Computed values

DFT-HSE06 predicts that a Fe substitutional in germanium (at the measured lattice, charge -2, spin 2, about D2d symmetry, nucleus: Fe with 4 Ge at 2.40 Å, part of the defect and with the most spin) (remark: transition-metal guests' couplings missed their lab check; the orbital term is left out, and may be large) has an isotropic component of the ⁵⁷Fe A tensor of -6.40 MHz and an anisotropic ⁵⁷Fe hyperfine coupling constant b (A∥ = a + 2b) of -4.69 MHz.
PBEsol ΔSCF on r²SCAN+rVV10 geometries predicts that a surface W atom (bonded to H and 10 W, and to C of the adsorbate; level with the adsorbate-free surface's top heavy atom) beside the adsorbed product of the step Me* → CH2* + H* (earlier: Me is adsorbed alone) on clean W(110) surface (adsorbed at an areal density of 0.88/nm²) (remark: its lab check passed, but had no case like this; the product may have lower forms) has a binding energy of the W 4f7/2 photoemission line (zero at the Fermi level, calibrated using one measured line) of 31.35 eV and a XPS chemical shift of W 4f7/2 from the substrate component of -0.05 eV.
LAK on r²SCAN geometries predicts that an O atom (bonded to 4 Zn; 3.86 Å from the defect) at an O vacancy holding one H (charge +1; as H on metal; the missing O was bonded to 5 Zn; nearest metals Zn at 2.1 Å, Zn at 2.1 Å, Zn at 2.4 Å, Zn at 2.4 Å and Zn at 2.8 Å) in amorphous GaZnO_x (Ga/Zn = 1/5) (remark: such values missed their lab check; a learned potential made the glass) has a ¹⁷O quadrupolar coupling constant C_Q of 2.27 MHz.
r²SCAN+rVV10 gives yttrium-doped HfO₂ in the polar Pca2_1 phase, Y on 6.25% of cation sites with compensating V_O on 1.56% of O sites (lattice-matched to the polar phase's (111) plane under -3% biaxial strain, own minimum-energy orientation, cation disorder from a single Hf₃₀Y₂O₆₃ SQS) an ECN(Y) of 6.8, an average length of bonds to Y of 2.257 Å, an ECN(Hf) of 6.6, an average length of bonds to Hf of 2.107 Å, an ECN(O) of 3.4 and an average length of bonds to O of 2.112 Å.
rev-vdW-DF2 gives Ni(CO)₄/CO-covered δ-Ni₂Si(100) (b < a < c, Ni-terminated, 3.8 CO/nm²) (in-plane cell area 1.05 nm²) (remark: this method missed its lab check on clean surfaces; the layer rearranges into a higher form than its reference, and a lower one may exist; it may split as it lands) an adsorption energy (negative values indicate binding) of -1.69 eV.
HSE06 ΔSCF on r²SCAN geometries gives S on the O site next to Cu in an interstitial position in monoclinic hafnium oxide (charge -1, on the O site with 3 Hf at 2.04 to 2.14 Å, atom: S with 4 Hf at 2.38 to 2.69 Å, 1 Cu at 2.49 Å and 7 O at 2.57 to 3.00 Å, part of the defect) (remark: such values missed their lab check, which had only other elements) a S 2p core-level shift with respect to S_O in the 0 charge state of -0.23 eV.
DFT-HSE06 gives oxygen interstitial defect in amorphous In-Ga-Zn oxide of metal composition In:Ga:Zn = 1:3:2 (at a site where it rests at charge 0 as a peroxide ion, with O bonded to Ga at 1.88 Å, Zn at 2.05 Å, and O bonded to Zn at 2.13 Å, In at 2.21 Å, Fermi level at the conduction band minimum, against ½O2) (remark: a learned potential made the glass; not checked against measurements, and a related check on crystals missed; a single hole may be bound too weakly; one site in one model) a formation energy at charge -1 of 0.22 eV.
r²SCAN+rVV10 gives the reaction B-N + HBr → B-Br + H-N of one molecule with one B-N bond in amorphous SiBCN with 8% H (modelled as Si28B24N54C8H10) (at one 1.43 Å bond picked as typical, with the attacked B bonded to 2 N and 1 C, and the leaving N to 2 B and 1 Si at angles of 107° and 120° to the bond, at the transition state) (remark: the glass is a bond-switching model; the highest of 2 saddles; the attacked bond doesn't fully break) an imaginary wavenumber ν̃‡ with the spectator glass atoms fixed of 100 1/cm, a d(B–N) between the attacked and leaving atoms of 1.47 Å, a B–Br_mol distance at the attacked B of 3.08 Å, a Br–H distance (Br from the molecule, H the transferred atom) of 1.54 Å and a distance d(N–H) between the leaving and transferred atoms of 1.71 Å.
r²SCAN+rVV10 on rescaled r²SCAN geometries gives interstitial He in Ta (P42/mnm) (under 1 bar of He, if no compound forms) (remark: not checked against measurements) a base-10 logarithm of the solid solubility of helium at 100 °C in atoms per matrix atom of -49.4, a base-10 logarithm of the solid solubility of helium at 400 °C in atoms per matrix atom of -30.2 and a base-10 logarithm of the solid solubility of helium at 800 °C in atoms per matrix atom of -21.3.
r²SCAN ΔSCF on r²SCAN+rVV10 geometries gives an N atom (bonded to 2 H and C, and to Ir of the surface; donating 2 H bonds to O) of intact adsorbed MeNH2 on Ir(111)-(2×2)-O (θ = 1/4, fcc sites) (adsorbed at an areal density of 0.98/nm²) (remark: its lab check passed, but had no case like this) a binding energy of the N 1s photoemission line (zero at the Fermi level, calibrated using one measured line) of 399.84 eV.
r²SCAN+rVV10//rev-vdW-DF2 predicts that an adlayer of NiCp on Al-terminated Ni2Al3(10-11) (in-plane cell area 1.93 nm²) (remark: not checked against measurements; lies above a mixture of thinner and denser layers in rev-vdW-DF2) has a mean energy of formation per adsorbate from Ni(s), CH₄(g) and H₂(g) at 4.1 per nm² of 5.12 eV.
RPBE gives diffusion of the pair of substitutional Al and a vacancy on Ti sites along the Σ11 (113)[1-10] symmetric tilt grain boundary in rock-salt TiN (remark: not checked against measurements; not relaxed in its magnetic state) an E_m along [11̄0] of 2.48 eV, a lowest activation energy for migration along the boundary minus that in the bulk of -1.00 eV and a migration barrier in the easiest direction minus the bulk's, plus the segregation energy of -1.80 eV.